DFT results

FeCo3Ge (Cmcm), (110) surface, 7.6 Å film; HSE03; magnetic moment 1.71 μB per atom
cubic Ge3P4 (P-43m), Si_Ge center, 1-in-24 replacement; N12 (remark: doubtful: it includes the strain energy of another functional's geometry); substitution energy -0.31 eV
hexagonal intermetallic BaAu5 (P6/mmm), (10-10) slab, 12.0 Å thin film; HISS; theoretical band gap 0.00 eV; vs lab value: bulk BaAu5 (P6/mmm): band gap = 0 eV (a metal, no gap)
CsAlTe2 (C2/c); r2SCAN meta-GGA; formation energy -1.02 eV per atom
orthorhombic intermetallic PdCuSn4 (Fmmm), neutral Cu_Sn center, 24-site supercell, all Δμ = 0 relative to the elemental phases; N12 (remark: doubtful: it includes the strain energy of another functional's geometry); formation energy 0.66 eV
ScAlO3 perovskite (Pnma), Ta substituting for Al, 25% Ta; HSE06 hybrid DFT; lattice constant a 5.437 Å; lattice constant b 7.184 Å; lattice constant c 4.993 Å; mean distance from the doped site to its 6 nearest neighbours 2.054 Å; change in volume per atom 5.301 %
monoclinic cesium tetrachloromanganate(II) (C2/m), Fe_Mn center, 1-in-4 replacement; DFT (PBEsol); net spin moment of the cell 0.997 μB; largest spin moment on one atom 4.333 μB
tetragonal intermetallic CrFe2Pt9 (P4/mmm), neutral Cr_Fe center, 48 atoms/cell; r2SCAN meta-GGA (remark: not the ground state); density of states within about 0.4 eV of the Fermi level 0.854 states/eV per atom; spin polarisation near the Fermi level 18.50 %; net spin moment of the cell 50.98 μB; largest spin moment on one atom 3.616 μB
monoclinic intermetallic Pd8Cu3 (C2/m); PET-OMat-S (machine-learned potential); formation energy -0.07 eV per atom
orthorhombic InGaAl2P4 (indium gallium aluminum phosphide) (Pmm2), neutral Al_i center, 64-site supercell, all Δμ = 0 relative to the elemental phases; r2SCAN+D3(BJ)-ATM (remark: doubtful); formation energy 3.20 eV
monoclinic intermetallic NiAgCuAl4 (Pm); HSE06 hybrid DFT; formation energy -0.14 eV per atom
tetragonal PdTeI (P42/mmc), (0 0 1) slab, 11.2 Å thin film; r2SCAN meta-GGA; ionization energy 5.51 eV
La4Br5Cl (C2/m); HSE06 hybrid DFT; density of states within about 0.4 eV of the Fermi level 0.374 states/eV per atom
rhombohedral KRhO2 (potassium rhodium oxide) (R-3m), Pt_Rh center, 1-in-7 replacement; HSE06 hybrid DFT; theoretical widest gap near the Fermi level 1.423 eV; theoretical gap between filled and empty levels 1.256 eV; net spin moment of the cell 1 μB; largest spin moment on one atom 0.552 μB
Sr3MgIn2 (P4/mmm); r2SCAN+SOC (remark: doubtful); density of states within about 0.2 eV of the Fermi level 0.668 states/eV per atom
monoclinic ScBi4SbTe9 (Cm), Pb_Bi center (site 3 of 4), 1-in-12 replacement; r2SCAN+D3(BJ); substitution energy 0.09 eV
tetragonal SrCoSi (strontium cobalt silicide) (P4/nmm), (1 0 0) slab, 5.8 Å thin film; mBEEF; work function 2.75 eV
Mo3Ga4 (Immm); DFT (PBEsol); density of states within about 0.4 eV of the Fermi level 0.571 states/eV per atom
monoclinic intermetallic ScZn4Ga2 (P2/m); HSE06 hybrid DFT; density of states within about 0.4 eV of the Fermi level 0.263 states/eV per atom
trigonal CdSb2 (cadmium antimonide) (P-3m1), (0001) slab, 5.5 Å thin film; HSE06 hybrid DFT (remark: doubtful); density of states within about 0.2 eV of the Fermi level 0.610 states/eV per atom
orthorhombic ruthenium diboride, C_B center, 1-in-16 replacement; r2SCAN meta-GGA; density of states within about 0.4 eV of the Fermi level 0.253 states/eV per atom
orthorhombic Zr6SnGeSi2 (Amm2); MACE-MPA-0 (machine-learned potential); transverse speed of sound in a polycrystal 3.497 km/s; elastic Debye temperature 425.1 K
trigonal YGaN2 (yttrium gallium nitride) (P3m1), (11-20) slab, 7.0 Å thin film; HSE06 hybrid DFT; ionization energy 4.22 eV
monoclinic In3Ga5Se6S2 (Pm), Si_Ga center (site 4 of 5), 1-in-10 replacement; rVV10 (remark: doubtful); substitution energy 1.50 eV
Cd6Zn2SSe7 (P3m1), neutral Zn-on-Cd antisite (site 3 of 6), 48-atom cell, from the pure elements; HSE06 hybrid DFT; formation energy -0.22 eV
monoclinic intermetallic Ca3Ag2Al9 (C2/m), Hg_Al center (8-fold site), 1-in-18 replacement; DFT (PBEsol); density of states within about 0.4 eV of the Fermi level 0.278 states/eV per atom
orthorhombic intermetallic RuIrCu2Al8 (C222); optPBE-vdW; density of states within about 0.4 eV of the Fermi level 0.387 states/eV per atom
trigonal potassium chromium disulfide (P-3m1), (10-10) slab, 6.2 Å thin film; SCAN+rVV10; electron affinity 3.79 eV
orthorhombic Zr3ZnP (zirconium zinc phosphide) (Cmcm); DFT (PBEsol); formation energy -0.71 eV per atom
tetragonal intermetallic TiNbPdZn (P4mm), (1 1 0) slab, 7.9 Å thin film; HISS+SOC; density of states within about 0.2 eV of the Fermi level 0.480 states/eV per atom
orthorhombic Sr2Cu3O5 (strontium copper oxide) (Cmmm); PBEsol+DMFT; largest lasting moment of a d shell in the paramagnet 0.342 μB; largest instantaneous moment of a d shell 0.907 μB
orthorhombic intermetallic CuSn2 (Pnma), (0 0 1) slab, 11.7 Å thin film; DFT-LDA; work function 4.75 eV